DFT results

InGa4As3Sb2 in Imm2, no. 44 / MACE-MPA-0 (machine-learned potential) (remark: without LO-TO splitting) / highest phonon wavenumber at q = 0 (without LO–TO splitting) 230 cm-1